Simulation summary

We ran r2SCAN+rVV10 with HSE06 band edges on P-6m2 NbN(10-10) on P212121 As2O5(100) (remark: this method failed a lab check: a barrier's change between two metals on one substrate) and found that its n-type Schottky barrier height is -0.05 eV and its p-type Schottky barrier height is 3.84 eV.
When AuSn deposited on ZnO(0001) is calculated with r2SCAN with HSE06 band edges (remark: this method failed its lab check), the n-type Schottky barrier height is -0.09 eV and the p-type Schottky barrier height is 2.59 eV.
When Ba3V2O8(01-12) [R-3m] with a Co2MnSi(110) [Fm-3m] overlayer is calculated with r2SCAN+rVV10 with HSE06 band edges (remark: this method failed a lab check: a barrier's change between two metals on one substrate), the n-type Schottky barrier height is 1.61 eV and the p-type Schottky barrier height is 3.73 eV.
We ran r2SCAN with HSE06 band edges on CoSi2 deposited on GaN(0001) (remark: this method failed its lab check) and found that its n-type Schottky barrier height is 0.05 eV and its p-type Schottky barrier height is 3.11 eV.